Calculated properties

O3* → O2* + O* on Ir(211) precovered with 1.8 CH2CHCH2/nm², in-plane cell area 1.09 nm²
functional: r²SCAN+rVV10//rev-vdW-DF2
remark: the same calculation in rev-vdW-DF2 missed its lab check on clean surfaces' barriers; no saddle, as the path falls straight to the products
ΔE from the separately adsorbed products to the top of the proposed path: 2.96 eV
E_max of the proposed path vs. gas-phase reactant: -3.94 eV

bare W(110), Si atom (in Cl3Si; bonded to 3 Cl, and to 3 W of the surface) of the adsorbed product of the step SiCl4 → SiCl3* + Cl*, coverage 0.88 per nm²
functional: r²SCAN+rVV10
remark: the product may have lower forms
Si-Cl bond length (min): 2.07 Å
maximum Si–Cl bond length: 2.20 Å
shortest Si–W_surf bond distance: 2.43 Å
distance from Si to the farthest surface W atom bonded to it: 3.04 Å
height relative to the topmost heavy atom of the surface before adsorption: 2.3 Å

bare 4H-SiC(11-20), C atom (bonded to 3 H and Si; one of 3 alike) of intact adsorbed SiMe3Cl, coverage 0.93 per nm²
functional: HSE06 ΔSCF on r²SCAN+rVV10 geometries
remark: its lab check passed, but had no case like this; at best metastable, as a reacted form is lower
C 1s BE (vs. E_vac of the adsorbate-free surface, one-point calibration to experiment): 290.21 eV
C 1s CLS relative to the substrate component: 2.31 eV

gaseous ZnMe2(py), name: dimethyl(pyridine)zinc
functional: G0W0@ωB97X-D3(BJ)//ωB97X-D3(BJ)
remark: not checked against measurements
IE of occupied level 8, numbered from the top with degenerate levels merged: 12.7 eV
IE of occupied level 9, numbered from the top with degenerate levels merged: 12.8 eV
IE of occupied level 10, numbered from the top with degenerate levels merged: 13.6 eV
IE of occupied level 11, numbered from the top with degenerate levels merged: 14.4 eV
IE of occupied level 12, numbered from the top with degenerate levels merged: 14.8 eV
IE of occupied level 13, numbered from the top with degenerate levels merged: 15.2 eV

alpha-quartz SiO2 (P3221), C on O's site next to Ge on Si's site, in its lowest form at each charge
functional: r2SCAN
remark: the supercell may bias an open shell's anisotropy; not checked against measurements
min eig(Pij), elastic dipole tensor, q = -1, EF − E_VBM = 0 (positive for expansion): 0.4 eV
intermediate principal value of the elastic dipole tensor (positive = expansive) for charge state -1, Fermi level at the VBM: 1.5 eV
P1 in the -1 charge state for EF = Ev (elastic dipole principal values ordered P1 ≥ P2 ≥ P3, positive for dilatation of the crystal): 7.3 eV

gas-phase Sb(NCO)3 fragmentation yielding Sb(NCO)2 and NCO
functional: r²SCAN-D4//ωB97X-D3(BJ)
remark: not checked against measurements
BDE(0 K): 3.28 eV

monoclinic HfO2 (P21/c), Si on Hf's site next to Sn on Hf's site, charge -1, spin 1/2, about C1 symmetry, nucleus: O with 3 Hf at 2.14 to 2.27 Å and 1 Sn at 2.33 Å, 2.33 Å from the atom with the most spin
functional: HSE06
remark: this charge is never the stable one
oxygen-17 hyperfine interaction tensor eigenvalue closest to zero: -58.4 MHz
intermediate-magnitude principal value of the ¹⁷O hyperfine tensor: -58.5 MHz
¹⁷O A-tensor eigenvalue of largest magnitude: -100 MHz
core spin-polarisation contribution to A_iso(¹⁷O): 10.8 MHz

bare Al(111) surface, gain peak (mostly the antisymmetric C-H stretch of CH3 bonded to N; the 5th highest in wavenumber of 5 such) in the infrared difference spectrum (after less before, reacting groups only, field normal to the surface, 20 cm-1 line width) of the step Hf(NMe2)4 → Hf(NMe2)3* + NMe2*, in-plane cell area of 1.1 nm²
functional: r²SCAN+rVV10
remark: such values missed their lab check in r2SCAN+rVV10; the product may have lower forms
wave number (harmonic): 2966 cm^-1

the aqueous oxidation of the Si-Si bond of SiH2(NH2)-SiH3 (a cluster model of silicon-rich nitride) by H2O2, 3 further explicit waters, etchant at 1 mol/L, multistep oxidation
functional: ωB97M-V/C-PCM//B3LYP-D4
remark: this method missed its lab check; probably overstates the barrier, as another protonated group would leave first; probably too high, as this functional overestimates saddles with a long O-O bond
overall free-energy barrier ΔG‡ (25 °C, largest climb from the reactants or any earlier minimum): 65.7 kJ mol⁻¹
base-10 logarithm of the per-bond Eyring rate in s⁻¹ at 25 °C and an etchant concentration of 1 mol L⁻¹: 1.3

clean amorphous Al2O3, surface Al atom (bonded to 3 O, and to Br of the adsorbate; 0.1 Å below the adsorbate-free surface's top heavy atom) beside reacted HBr (split into Br (on Al) and H (on O)), adsorbate coverage of 0.90 per nm²
functional: HSE06 ΔSCF on r²SCAN+rVV10 geometries
remark: its lab check passed, but had no case like this; one small patch, and a learned potential made the glass; its calibration, in a metal, may not carry over; other products may be lower
Al 2p3/2 BE (vs. E_vac of the adsorbate-free surface, one-point calibration to experiment): 79.87 eV

rs-CaO (16-f.u. supercell, 4 Ca replaced with Sr), one quasi-random cell, stress-free, space group Fmm2, pseudocubic axes a ≤ b ≤ c
functional: PBEsol
remark: the same calculation in r2SCAN+rVV10 missed its lab check
frequency of the soft mode polarized along a: 213 cm^-1
ω_soft (E ∥ b): 213 cm^-1
c-axis soft-mode frequency: 213 cm^-1
fractional soft-mode contribution to ε_ion along a: 0.25
fractional soft-mode contribution to ε_ion along b: 0.25
Δε_soft/ε_ion along c: 0.63

the reactant complex of the gas-phase protolysis In(CH3)2(OH) + H2O → In(CH3)(OH)2 + CH4, singlet
functional: ωB97X-D3(BJ)
H–C distance (bond formed in the reaction): 3.42 Å
hydrogen-carbon bond order from Mayer analysis for the bond that the reaction forms: 0.00

aniline adsorbed on bare tetragonal SrTiO3(001), SrO-ended, intact molecule, surface coverage 0.83 nm^-2
functional: RPBE-D3//r²SCAN+rVV10
remark: the real surface's reconstruction is left out
ΔE_ads (negative means binding): -0.89 eV

amorphous 1:1:4 indium-gallium-zinc oxide, O atom (bonded to 4 Zn; 3.80 Å from the defect) at interstitial H (charge -1; as a hydroxyl; nearest metals Zn at 2.5 Å, Zn at 2.5 Å, Zn at 2.5 Å, Zn at 2.8 Å and Ga at 3.2 Å)
functional: r2SCAN
remark: such values missed their lab check; a learned potential made the glass; it may ionize in a larger cell; metals trap two of the electrons, and in HSE06 such forms are almost never as stable as charge +1
NQCC C_Q for ¹⁷O: 1.95 MHz
quadrupolar asymmetry parameter ηQ: 0.12

CuAl2 (I4/mcm), free-standing 0.75 nm thick (101) film, 12 atomic layers, both faces Al-terminated and cut 0.34 Å above the next Cu layer, with 4.3 F atoms/nm² adsorbed in an ordered layer on the top face, 300 K, current along [1-1-1]
functional: PBEsol on rescaled r²SCAN geometries
remark: not checked against measurements
ballistic conductance per unit width at E − EF = -0.2 eV: 5.06 G₀/nm
ballistic conductance per unit width at E − EF = -0.1 eV: 5.39 G₀/nm
ballistic conductance per unit width at E − EF = +0.1 eV: 4.97 G₀/nm
ballistic conductance per unit width at E − EF = +0.2 eV: 4.33 G₀/nm

GaF3(01-12) with one added GaF3 unit, ligand transfer F* + Hacac → acac* + HF, which hands acac to the added Ga atom (originally bonded to 6 F), 2.01 nm² cell
functional: RPBE//r²SCAN+rVV10
remark: r2SCAN+rVV10 missed its lab check on barriers; a bond has opened before the start, over an unknown barrier; a higher saddle may lie on the way; the barrier may be largely the molecule's release from another site
reaction barrier with respect to the adsorbed reactant: 0.87 eV
energy of the transition state relative to the isolated reactants: 0.15 eV
reverse activation energy from the adsorbed products: 0.30 eV

amorphous In-Ga-Zn oxide (In:Ga:Zn = 1:2:1), O atom (neighbours Ga at 1.93 Å (which has 4 O), Ga at 1.97 Å (4 O), In at 2.34 Å (5 O), In at 2.36 Å (6 O); 3.12 Å from the defect) at an O vacancy holding one H (charge 0; as H on metal; the missing O was bonded to 1 In, 1 Ga and 1 Zn; nearest metals Zn at 1.7 Å, Ga at 2.0 Å, In at 2.6 Å, Ga at 3.1 Å and Ga at 3.3 Å)
functional: r2SCAN
remark: not checked against measurements; a learned potential made the glass; it may ionize in a larger cell; this form is never the stable one in HSE06
A_iso(¹⁷O): -46.3 MHz
¹⁷O HFC tensor principal value of least magnitude: -38.4 MHz
intermediate-magnitude principal value of the ¹⁷O hyperfine tensor: -38.8 MHz
principal ¹⁷O HFCC (largest in magnitude): -61.7 MHz

wurtzite GaN with Mg on 8.33% of the cation sites and Si on 8.33% of the cation sites, (0001) film at -2% biaxial strain, one quasi-random Ga40Mg4Si4N48 cell, lowest unconstrained path found for polarization reversal in 48 formula units
functional: LDA
remark: not checked against measurements
transition-state energy for polarization switching, relative to the initial polar state: 115.7 meV per formula unit

β-Si3N4(0001) with 6.0 NH2 and 6.0 NH per nm², band of the Si-N stretch of NH2 bonded to Si (mixed with the motion of the slab's own bonds; 4 modes per cell) at the reacting site before the step N-H* + HfCl4 → N-HfCl3* + HCl, 1.5 nm² cell
functional: PBEsol
mean length of the bonds involved in the stretch: 1.732 Å

pristine AlN(10-10), surface N atom (bonded to 4 Al; 0.1 Å below the adsorbate-free surface's top heavy atom) beside intact adsorbed W(CO)6, adsorbate coverage of 1.08 per nm²
functional: r²SCAN+rVV10
remark: at best metastable, as a reacted form is lower; a bond of the surface opens
N-Al bond length (min): 1.87 Å
maximum N–Al bond length: 1.98 Å

zinc-blende InP (F-43m), Re on In's site, net spin 2 μB at charge +2 and 1 μB at charge +1
functional: DD-r²SCAN + one-dimensional multiphonon theory with HSE06 coupling
remark: other routes probably dominate; such values missed their lab check badly, and real capture can be far faster
direct nonradiative multiphonon hole capture cross section at T = 300 K, initial charge state +1: 1.7e-21 cm²

wurtzite GaN, (S_N + Ca_Ga) complex, spin-polarized, total moment 1 μB at charge state +1 and 0 μB at charge state 0
functional: r2SCAN
remark: one charge would lose its carrier to a band; from an extrapolated curve; such barriers missed their lab check, and real ones can be far lower
Eb,n (classical, CC diagram, q = +1 before capture): 2.03 eV
Marcus barrier for hole capture in charge state 0: 0.09 eV

GeO2/Ge(001) interface, O atom (bonded to 1 Ge at 1.65 Å; 0.0 Å from the defect's centre; 5.1 Å into the amorphous GeO2 from the interface) at an O dangling bond (backed by one Ge) (charge -1; 5.1 Å into the amorphous GeO2 from the interface) in a stack
functional: PBEsol ΔSCF on HSE06 geometries
remark: atoms' shifts narrowly missed their lab check; one small model of the interface
O 1s binding energy shift with respect to the same atom without the defect: -4.18 eV
initial-state O 1s binding energy shift relative to the same atom in the defect-free structure: -2.99 eV
final-state (screening) contribution to the O 1s binding energy shift relative to the same atom in the defect-free structure: -1.19 eV

GaN(0001) surface with hydrogen adatoms, neutral As atom on N's site, 0.75 ML H coverage, 1.05 nm² surface cell
functional: HSE06-D3(BJ)//r²SCAN+rVV10
remark: r2SCAN+rVV10 missed its lab check; includes a rearrangement of the surface
E(layer 4) − E(layer 6): -0.35 eV

monoclinic ZrO2 (P21/c), Ga on Zr's site next to Nb on Zr's site, charge -1, spin 1/2, about C1 symmetry, nucleus: O with 3 Zr at 2.15 to 2.27 Å and 1 Nb at 2.19 Å, 2.19 Å from the atom with the most spin
functional: DD-PBE0 on HSE06 geometries
¹⁷O hyperfine coupling (Axx + Ayy + Azz)/3: 1.44 MHz
¹⁷O dipolar hyperfine coupling T (A∥ = a_iso + 2T): -3.87 MHz
oxygen-17 quadrupole coupling constant (QCC): -1.10 MHz
site spin magnetisation (Voronoi-cell integration): 0.036 electrons

single Co adatom on the Ta(110) surface alloy with 25 at.% Zn in the outermost layer
functional: r²SCAN+rVV10
remark: functionals disagree on its spin; the added element's arrangement is assumed
energy change on exchange with a top-layer atom: -0.781 eV

SiH2I* → SiHI* + H* on the Sc/Si-terminated ScSi(010) surface (lattice constants c < a < b)
functional: r²SCAN+rVV10//rev-vdW-DF2
remark: the same calculation in rev-vdW-DF2 missed its lab check; a bond is so stretched that an adsorbate may be little more than its pieces; the barrier may be far too high, as the path may not begin at the reactant's lowest pose; only an estimate, as no saddle converged; a reactant or product has no intact minimum
activation energy (Ea) relative to the adsorbed reactant state: 0.33 eV

aqueous Si-O scission with H3PO4 as the etching species (Si(OH)3-OSi(OH)3 cluster for SiO2), associative attack at 1 molar etchant, with 4 more water molecules included explicitly
functional: ωB97M-V/SMD//B3LYP-D4
remark: this method missed its lab check
gas-phase electronic contribution to ΔG‡ at 25 °C: -30.8 kJ mol⁻¹
contribution of implicit solvation to the free energy of activation at 25 °C: 35.9 kJ mol⁻¹
vibrational zero-point term in the activation Gibbs energy at T = 25 °C: 4.7 kJ mol⁻¹
thermal enthalpy correction to ΔG‡ (excluding ZPE) at 25 °C: -7.5 kJ mol⁻¹
-TΔS term in the Gibbs free energy barrier at 25 °C: 72.6 kJ mol⁻¹

NiAl (CsCl prototype), Σ3 (111)[1-10] symmetric tilt GB, C interstitial, A = 0.57 nm² per solute
functional: r2SCAN
remark: not checked against measurements; the fracture surfaces are metastable
Rice-Wang ΔW_sep per solute, most favorable free-surface site on either side of the fracture (< 0 embrittling): -0.64 eV
ΔW_sep (solute at its lowest-energy fracture-surface site): -0.18 J m⁻²
ΔE_seg,surf vs interstitial site in bulk NiAl, most stable site on either fracture surface, negative if bound: -1.96 eV

zinc-blende SiGe (F-43m), Nb on Si's site, an ordered alloy, charge -1, spin 1, about Td symmetry
functional: PBEsol on HSE06 geometries
net spin magnetization summed over all Ge sites: 0.38 electrons
net spin magnetization summed over all Nb sites: 1.32 electrons
net spin magnetization summed over all Si sites: 0.30 electrons

amorphous In-Ga oxide (In:Ga = 3:1), In atom (bonded to 6 O at 2.10 to 2.22 Å), defect-free, quenched sample 8
functional: r²SCAN with semicore states
remark: such values missed their lab check, which had only other elements; a learned potential made the glass
quadrupole coupling constant C_Q of ¹¹⁵In: 156 MHz

N on Si's site with added H near the interface of Si4O5N2 on Si(001), 2.1 Å into the Si from interface 1
functional: HSE06
remark: one site in one model; one charge is only metastable; the defect moves or rebonds away from this site; its rebonding leaves an atom further out short of a bond; its depth differs with its charge; this method missed its lab check
(-1/-2) charge transition level above the Si VBM: 1.52 eV